Computed values

Compound & Space group & Case & Functional & Result \\
\hline
Bi1 Mn2 O6 Sc1 & R3 & - & PBE+U & largest local magnetic moment (spin contribution) 4.470 μB \\
Br1 N1 Zn2 & Pnma & (100) biaxial strain, ε = -1.2% & GGA-PBE & distance from nitrogen to the furthest atom in its first coordination sphere 1.951 angstrom; strain perpendicular to the (100) plane 0.959 % \\
TaNbN & Cm & +4.5% biaxial strain in the (001) plane & LAK & theoretical band-gap energy 0.00 eV \\
Al2 In1 O6 Sc1 & P-3m1 & - & GGA-PBEsol & static k value 13.3 \\
indium(II) selenide & - & free-standing 2D crystal, uniaxial strain of +2% parallel to the shortest primitive vector & LDA (VWN) & hole eff. mass (directional harmonic avg.) 0.672 m_0 \\
Ba2 O9 Pb1 Ti3 & P-3m1 & - & GGA-PBEsol & compression modulus 184 GPa \\
zinc metasilicate & Ibam & initialized in the C2/c phase & GGA-PBEsol & theoretical band-gap energy 3.47 eV \\
Cu3 Ru1 & C2/m & constrained to the CoCu3 lattice & GGA-PBE & density of states within about 0.2 eV of the Fermi energy 0.515 states/eV per atom; average Fermi velocity 4.139 10⁵ m/s \\
nickel monoselenide & Fm-3m & - & GGA-PBEsol & Debye temperature from elastic wave velocities 305.4 K; C11 180.4 GPa; C12 90.23 GPa; C13 120.0 GPa; C33 160.7 GPa; C44 71.39 GPa \\
Mg1 O6 Zn5 & R3 & - & HSE06@PBE & theoretical band-gap energy 2.86 eV \\
AgLi3 & P63/mmc & - & GGA-PBEsol & V/N 16.4 Å^3/atom \\
Al1 C4 Si1 Zr6 & P-6m2 & - & PET-MAD-S 1.6 (machine-learned potential) & G_Hill 99.65 GPa; VRH Young's modulus 244.6 GPa; C11 288.2 GPa; C12 90.58 GPa; C13 88.67 GPa; C33 237.8 GPa \\